When TaNbGaB (Cm) is calculated with r²SCAN, the cell volume per atom is 15 Å³/atom.
When MgLaAu2Zn2 (P-3m1) is calculated with GGA-PBEsol, the bulk resistivity at room temperature is 32 μΩ·cm.
When Rb2HOBr (P21/m) (+1% uniaxial strain along [001], other dimensions held) is calculated with r²SCAN, the strain energy per atom is 0.252 meV atom⁻¹ and the uniaxial stress (tension positive) is 0.304 GPa.
When ReRh2 (Cmcm) (-2% biaxial strain in the (010) plane) is calculated with GGA-PBEsol, the cell volume per atom is 13 Å³/atom.
When CoAuSn4 (P4/mmm) is calculated with DFT-LDA, the cell volume per atom is 21 Å³/atom.
We ran PET-OMAD-S (machine-learned potential) on CaCu4As2 (R-3m) (+4.5% shear strain between [0001] and [1-100]) and found that its strain energy per atom is 1.919 meV atom⁻¹ and its stress in shear is 0.896 GPa.
When CaRhP (P-6m2) is calculated with GGA-PBEsol, the ρλ along the c-axis is 31.07 10⁻¹⁶ Ω m².
When Ru5Pt3 (P-6m2) is calculated with r²SCAN-L, the density of states within about 0.2 eV of the Fermi energy is 1.162 states/eV per atom.